DFT results

MgScS₂I (I4̄m2, No. 119), (001) plane strained biaxially by +0.75% by DFT (PBEsol) -> V/N 26 A^3/atom
Cs2TlGaF6 (Fm-3m) by DFT (PBE) -> V/N 20 A^3/atom
NbWMo₂ (Pm, No. 6), (001) plane strained biaxially by +3% by DFT (PBE) -> V/N 17 A^3/atom
CdSnSb₂ (P3m1, No. 156), under uniaxial strain of +1% in the [0001] direction by vdW-DF-C09 -> V/N 35 A^3/atom